Calculated properties

formula & space group & system & functional & remark & result \\
\hline
InAl2P3 & P3m1 & sheet, 1 layer & rVV10 & - & mean distance to the nearest neighbour 2.585 Å; height between the outermost atoms 11.07 Å; lattice constant a 3.247 Å \\
HfSSe & No. 156 & vanadium incorporated on the Hf sublattice, 1 in 9 & PBE+D3(BJ) & - & substitution energy 2.74 eV \\
YNiC₂ & No. 38 & (010)-oriented surface, 9.0 Å film & r²SCAN & - & surface energy 2.28 J/m2 \\
BN & No. 187 & two-dimensional crystal, 1 layer & rev-vdW-DF2 & - & cleavage energy 0.36 J/m2 \\
chalcopyrite CuGaSe2 & I-42d & (110) surface, 7.9 Å film & DFT-LDA & doubtful: it includes the strain energy of another functional's geometry & surface energy 0.58 J/m2 \\
GaIn₂H₉ & No. 164 & - & GGA-PBE & - & energy of formation 0.32 eV/atom \\
W₂MoS₅Se & No. 8 & two-dimensional crystal, 2 layers & PBE+D3(BJ) & doubtful & ionization energy 5.43 eV \\
InAl₃AsPSb₂ & No. 8 & - & GGA-PBEsol & - & energy of formation -0.22 eV/atom \\
W₄Ni₃ & No. 42 & Mn incorporated on the W sublattice (site 4 of 4), 12.5% Mn & vdW-DF-cx & - & density of states within about 0.4 eV of the Fermi level 0.898 states/eV per atom; spin polarisation near the Fermi level 3.77 %; net spin moment of the cell 1.741 μB; largest spin moment on one atom 1.922 μB \\
Zn5S2Se2Te & R3m & (11-20) surface, 4.0 Å film & GGA-PBE & - & surface energy 0.19 J/m2 \\
CSi3 & R3m & (11-20) surface, 6.8 Å film & GGA-PBEsol & - & density of states within about 0.2 eV of the Fermi level 0.334 states/eV per atom \\
NaLiO₄ & No. 10 & - & GGA-PBEsol & - & density of states within about 0.2 eV of the Fermi level 0.902 states/eV per atom; shear modulus (Hill average) 14.22 GPa; Young's modulus (Hill average) 38.70 GPa \\